NaLiNb2O6 (space group R3) (at 2 GPa) was studied in DFT-PBEsol, where its unit-cell edge length a equals 5.302 Å, its c-axis lattice parameter equals 13.73 Å, its density ρ equals 4.647 g/cm3, its average distance from each atom to its closest neighbor equals 1.952 Å and its relative volume variation equals -1.768 %.